Within derived from the RPA on the volume (on r2SCAN's orbitals), Ag2InGaTe4 (I-4) is found to have a density calculated in the random-phase approximation of 5.94 g cm⁻³.
Within diffusion Monte Carlo on cohesion (with LDA's fixed nodes, against r2SCAN), chalcopyrite MgSiAs₂ is found to have a diffusion Monte Carlo correction to the cohesive energy of -0.05 eV/atom.